Calculated properties

According to r²SCAN, CoPtCu5 (space group R3m) has a magnetic moment of 0.26 μB/atom.
According to rVV10, C2H6Cd (space group P2_1/c) (at a pressure of 2 GPa) has an electron effective mass of 0.70 m_e.
According to MACE-MPA-0 (machine-learned potential), TiCoIrAl (space group P4_222) has a lowest optical phonon at the zone centre (negative if imaginary) of 102.3 cm⁻¹.
At the r²SCAN level, BaCoRh4P2 (space group Immm) shows a formation energy of -0.61 eV/atom.